First-principles data

SiH<sub>3</sub>N(CH<sub>3</sub>)<sub>2</sub> on Ni-terminated delta-Ni<sub>2</sub>Si(100) (axes b < a < c) was studied in optB88-vdW//rev-vdW-DF2 (remark: the same calculation in rev-vdW-DF2 missed its lab check on binding energies; some starts fell apart, so it may be short-lived), where its harmonic free energy of adsorption at 10 Pa (200 °C) equals -0.71 eV, its harmonic free energy of adsorption at 10 Pa (300 °C) equals -0.41 eV and its harmonic free energy of adsorption at 10 Pa (400 °C) equals -0.12 eV. Within optB88-vdW//rev-vdW-DF2, SiH3N(CH3)2 adsorbed on Si-terminated NbSi2(10-12) (remark: the same calculation in rev-vdW-DF2 missed its lab check on binding energies; some starts fell apart, so it may be short-lived) is found to have a harmonic free energy of adsorption at 10 Pa (200 °C) of -0.07 eV, a harmonic free energy of adsorption at 10 Pa (300 °C) of 0.23 eV and a harmonic free energy of adsorption at 10 Pa (400 °C) of 0.53 eV. Within optB88-vdW//rev-vdW-DF2, Hacac adsorbed on Cu(111) (Hacac: acetylacetone (enol)) (remark: the same calculation in rev-vdW-DF2 missed its lab check on binding energies) is found to have a harmonic free energy of adsorption at 10 Pa (200 °C) of 0.50 eV, a harmonic free energy of adsorption at 10 Pa (300 °C) of 0.74 eV and a harmonic free energy of adsorption at 10 Pa (400 °C) of 0.98 eV. Within rev-vdW-DF2, the CH<sub>2</sub>NH/HfSi(210) adsorption system (Si-terminated surface, crystal axes chosen so that b < c < a) (remark: this method missed its lab check on binding energies) is found to have a harmonic free energy of adsorption at 10 Pa (200 °C) of -0.52 eV, a harmonic free energy of adsorption at 10 Pa (300 °C) of -0.25 eV and a harmonic free energy of adsorption at 10 Pa (400 °C) of 0.02 eV. CO adsorbed on the Al/Rh-terminated RhAl(110) surface was studied in optB88-vdW//rev-vdW-DF2 (remark: the same calculation in rev-vdW-DF2 missed its lab check on binding energies), where its harmonic free energy of adsorption at 10 Pa (200 °C) equals -0.66 eV, its harmonic free energy of adsorption at 10 Pa (300 °C) equals -0.44 eV and its harmonic free energy of adsorption at 10 Pa (400 °C) equals -0.21 eV. the PF<sub>3</sub> adsorbate on Ir(111) was studied in RPBE//rev-vdW-DF2 (remark: the same calculation in rev-vdW-DF2 missed its lab check on binding energies), where its harmonic free energy of adsorption at 10 Pa (200 °C) equals -0.03 eV, its harmonic free energy of adsorption at 10 Pa (300 °C) equals 0.22 eV and its harmonic free energy of adsorption at 10 Pa (400 °C) equals 0.47 eV. Within optB88-vdW//rev-vdW-DF2, Ta(CH<sub>3</sub>O)<sub>5</sub> adsorbed on the (110) facet of Al<sub>3</sub>Ta with Al as the terminating layer (remark: the same calculation in rev-vdW-DF2 missed its lab check on binding energies; some starts fell apart, so it may be short-lived) is found to have a harmonic free energy of adsorption at 10 Pa (200 °C) of -1.88 eV, a harmonic free energy of adsorption at 10 Pa (300 °C) of -1.55 eV and a harmonic free energy of adsorption at 10 Pa (400 °C) of -1.22 eV. the CH<sub>3</sub>C(CH<sub>2</sub>)NH<sub>2</sub> adsorbate on Rh(111) was studied in optB88-vdW//rev-vdW-DF2 (remark: the same calculation in rev-vdW-DF2 missed its lab check on binding energies), where its harmonic free energy of adsorption at 10 Pa (200 °C) equals -0.45 eV, its harmonic free energy of adsorption at 10 Pa (300 °C) equals -0.16 eV and its harmonic free energy of adsorption at 10 Pa (400 °C) equals 0.12 eV. adsorbed cyclic C(CH<sub>2</sub>CH<sub>3</sub>)(SiH<sub>3</sub>)CHCHCHCH on the CoSi<sub>2</sub>(110) surface exposing both Co and Si was studied in r²SCAN+rVV10//rev-vdW-DF2 (remark: the same calculation in rev-vdW-DF2 missed its lab check on binding energies), where its harmonic free energy of adsorption at 10 Pa (200 °C) equals -0.53 eV, its harmonic free energy of adsorption at 10 Pa (300 °C) equals -0.23 eV and its harmonic free energy of adsorption at 10 Pa (400 °C) equals 0.07 eV. Within optB88-vdW//rev-vdW-DF2, AlCpCl2 adsorbed on Al/Co-terminated CoAl(110) (remark: the same calculation in rev-vdW-DF2 missed its lab check on binding energies) is found to have a harmonic free energy of adsorption at 10 Pa (200 °C) of -1.55 eV, a harmonic free energy of adsorption at 10 Pa (300 °C) of -1.24 eV and a harmonic free energy of adsorption at 10 Pa (400 °C) of -0.94 eV. Al(CH<sub>3</sub>)<sub>3</sub> adsorbed on the Al/Sc-terminated Al<sub>3</sub>Sc(111) surface was studied in optB88-vdW//rev-vdW-DF2 (remark: the same calculation in rev-vdW-DF2 missed its lab check on binding energies), where its harmonic free energy of adsorption at 10 Pa (200 °C) equals 0.23 eV, its harmonic free energy of adsorption at 10 Pa (300 °C) equals 0.50 eV and its harmonic free energy of adsorption at 10 Pa (400 °C) equals 0.77 eV. Within optB88-vdW//rev-vdW-DF2, cyclic CH<sub>2</sub>CH<sub>2</sub>CH<sub>2</sub>CHCH adsorbed on Si-terminated Mo<sub>3</sub>Si(110) (remark: the same calculation in rev-vdW-DF2 missed its lab check on binding energies) is found to have a harmonic free energy of adsorption at 10 Pa (200 °C) of 0.51 eV, a harmonic free energy of adsorption at 10 Pa (300 °C) of 0.79 eV and a harmonic free energy of adsorption at 10 Pa (400 °C) of 1.07 eV.